Calculated properties

near-interfacial O_i defect in an a-ZrO$_2$/a-Al$_2$O$_3$ stack, 5.5 Å from interface 1 in a-Al$_2$O$_3$, coordinated by 2 Al and 1 O in the 0 charge state and by 4 Al in the -2 charge state / HSE06 hybrid DFT (remark: one site in one model; includes a wider rearrangement of the stack; not converged with the cell's size; this method missed its lab check) / (0/-2) charge transition level above the a-ZrO$_2$ VBM 1.78 eV / trap level (0/-2) below E$_C$ of a-ZrO$_2$ 3.28 eV / (0/-2) charge transition level above the a-Al$_2$O$_3$ VBM 1.64 eV / trap level (0/-2) below E$_C$ of a-Al$_2$O$_3$ 3.80 eV